Crystal  Symmetry  System  Theory  Remark  Result
orthorhombic ordered In0.5Ga0.5P0.5Sb0.5  No. 17  -  MACE-MPA-0 (machine-learned potential)  -  highest Gamma-point phonon wavenumber of the calculated cell 300.9 1/cm
Ba2RuZnO6  Fm-3m  -  DFT-r2SCAN  not the ground state  volume 13.1 Å3/atom
LaSc2F3At6  Cm  -  HSE06+D3(BJ)  without LO-TO splitting  highest optical phonon frequency at Γ 299 1/cm
hexagonal NaLuO2  No. 194  at 4 GPa  DFT-PBEsol  without LO-TO splitting  highest optical phonon frequency at Γ 523 1/cm
rhombohedral RbLi2SbBr6  No. 148  -  DSH  -  computed minimum vertical band gap 5.003 eV
tetragonal YRu2GeSi  No. 107  under biaxial strain of +1% in the (001) plane  DFT-HSE06  -  computed energy gap 0.00 eV
monoclinic InPt2Si2  No. 12  -  r2SCAN+rVV10  -  volume 17.0 Å3/atom
rhombohedral Ti2V3Mn  No. 166  -  DFT (LDA)  -  D(E) averaged from about 0.2 eV below to about 0.2 eV above EF 1.237 states/eV per atom